1. h-boron nitride, +3% [0001] uniaxial strain, lateral dimensions fixed: DFT (LDA) (remark: doubtful) harmonic average of the effective mass of holes over crystal directions 0.987 m_0